ReWS2Se2 [Pm]
functional: r²SCAN
remark: doubtful: it includes the strain energy of another functional's geometry
formation energy: -0.6 eV per atom

Cu6Pb [#166]
functional: r²SCAN
formation energy: 0.2 eV per atom

Mo2ReSnS8 [#38]
functional: r²SCAN+D3(BJ)
formation energy: -0.6 eV per atom

ordered Sr2InZn3Sn1.5Ge2.5 [#42]
functional: r²SCAN+SOC
remark: doubtful: it includes the strain energy of another functional's geometry
formation energy: -0.4 eV per atom

MnCu3Te2Se2 [#35]
functional: r²SCAN
formation energy: -0.3 eV per atom

ordered ZrIrGa0.5Al0.5 [#187]
functional: r²SCAN
formation energy: -0.9 eV per atom

ordered AuGaSe1.75Te0.25 [#156]
functional: r²SCAN+D3(BJ)
formation energy: -0.1 eV per atom

WMo2S4Se2 [P3m1]
functional: rev-vdW-DF2
formation energy: -0.9 eV per atom

CoIrPt2Cu2 [#12]
functional: r²SCAN
remark: doubtful: it includes the strain energy of another functional's geometry
formation energy: 0.0 eV per atom

ZrW4Se10 [#164]
functional: HSE06
remark: doubtful: it includes the strain energy of another functional's geometry
formation energy: -0.5 eV per atom

barium zirconium selenide [#140]
functional: r²SCAN
formation energy: -1.9 eV per atom

CaAuGa3 [#107]
functional: r²SCAN
formation energy: -0.6 eV per atom